First-principles data

When oxygen-vacancy–hydrogen complex near the interface of an amorphous ZrO2 film on amorphous SiO2 (in the amorphous ZrO2, 1.2 Å away from interface 1) is calculated with HSE06 (remark: one site in one model; the passivant doesn't stay bonded at the defect; this method missed its lab check), the 91Zr isotropic hyperfine interaction at the main spin-bearing atom, charge state +2 is 39.7 MHz.